Calculated properties

MgTiN2 (space group R-3m), (10-10) surface, 3.5 Å film | r²SCAN | EA: 3.0 eV
Y2NiGe (space group P21/m), (010) surface, 4.1 Å film | HISS (remark: doubtful: this k-mesh is coarse for a metal) | EA: 2.6 eV
AgInSe3Zn(010) surface (space group Cm, #8), 8.3 Å film | HSE | EA: 4.0 eV
GeSe3Sn (space group P21/c, #14), free-standing 2D crystal, 1 layer | HSE | EA: 3.6 eV
AlPSZn, slab cut parallel to the (11-20) plane, about 13 Å thick (on the ordered crystal's own axes), with As for the outermost P | LDA | EA: 4.1 eV
ZrTeS4, Se substituting for S (next to 2 Te and 1 Zr) in a sheet, 1 in 48 | r2SCAN+D3(BJ)-ATM (remark: doubtful: the cells may differ in a second way, such as a distortion that only some of them made, so their differences needn't come from the stated change) | EA: 4.7 eV
K2PbSSe(010) surface (space group P21/m, #11), 8.6 Å film | r²SCAN | EA: 1.5 eV
Br2HTl(100) surface (space group I4/mcm, #140), 14.7 Å film | TASK | EA: 1.9 eV
AsIn4PSb2(11-20) surface (space group P3m1, #156), 4.4 Å film | HISS+SOC | EA: 3.4 eV
BeCd3S4 (space group I-42m), (100) surface, 5.6 Å film | HSEsol | EA: 5.0 eV
BrPoRh, free-standing 2D crystal | LAK | EA: 3.8 eV
Br6CdInTl, slab cut parallel to the (11-20) plane, about 10 Å thick | EV93 | EA: 3.5 eV
Bi2KO4Rb(100) surface (space group C2, #5), 13.1 Å film | HSE | EA: 2.4 eV
CdSe (space group P42/mnm), (110) surface, 7.9 Å film | r²SCAN | EA: 4.3 eV; vs experiment: CdSe (hexagonal, P63mc): electron affinity 4.95 eV
CdHg2S4Zn(100) surface (space group I-42m, #121), 5.7 Å film | GGA-PBEsol | EA: 4.9 eV
Ba4BrHN2(11-20) surface (space group R-3m, #166), 8.0 Å film | r²SCAN | EA: 1.0 eV
Al2InSb3(010) surface (space group Imm2, #44), 13.3 Å film | TPSS | EA: 4.1 eV
MgTe (magnesium telluride) (space group Pmmn, #59), (010)-oriented surface, 14.0 Å film | r²SCAN | EA: 3.0 eV
Zn2SiO4 (zinc silicate) (space group I-42m, #121), (101)-oriented surface, 4.0 Å film | LDA | EA: 4.5 eV
F8Ni2Pt(100) surface (space group C2/m, #12), 9.2 Å film | r2SCAN+rVV10 (remark: not the ground state) | EA: 5.5 eV
Cd2MgSe2Te(11-20) surface (space group P3m1, #156), 6.6 Å film | HSEsol | EA: 3.6 eV
La4N2O3(010) surface (space group C2/m, #12), 5.5 Å film | HSE12 | EA: 1.6 eV
ClSbSe, S_{Se} in a sheet, 1 in 10 | HISS | EA: 4.5 eV
Y2CI2 (space group P-3m1), sheet, 3 layers | optB88-vdW | EA: 4.9 eV